Simulation summary

bare InP(110), surface P atom (bonded to 3 In, and to Si of the adsorbate; 0.4 Å below the adsorbate-free surface's top heavy atom) beside reacted SiH2Cl2 (split into ClH2Si (on P) and Cl (on In)), coverage 0.68 per nm² by r²SCAN ΔSCF on r²SCAN+rVV10 geometries (remark: its lab check passed, but had no case like this; other products may be lower) -> P 2p3/2 binding energy (referenced to the vacuum level of the adsorbate-free surface, calibrated to one measured line) 133.95 eV, P 2p3/2 binding energy shift relative to the substrate peak 0.63 eV, P 2p3/2 initial-state shift vs. the substrate line 0.27 eV, final-state component of the P 2p3/2 CLS (referenced to the substrate line) 0.36 eV